BaPbOS (space group R3m)
functional: PBE
ΔEf: -1.49 eV per atom

Sr₂HfSnO₆ (space group P4/mmm)
functional: SCAN
remark: doubtful: it includes the strain energy of another functional's geometry
ΔEf: -3.12 eV per atom

VPdGa (space group Amm2)
functional: PBE
ΔEf: -0.32 eV per atom

CsNa₃Se₆ (space group Cm)
functional: PBEsol
ΔEf: -0.68 eV per atom

Hf₅CoBi₃ (space group P6₃/mcm)
functional: PBE
ΔEf: -0.17 eV per atom

PbReS₂Se₂ (space group P3m1)
functional: MS2
remark: doubtful: it includes the strain energy of another functional's geometry
ΔEf: 0.10 eV per atom

TaSTe (space group P6̄m2)
functional: r2SCAN+D3(BJ)
ΔEf: -0.76 eV per atom

Na8Ag6Ni2O9 (space group P-3)
functional: PBE+U
ΔEf: -0.94 eV per atom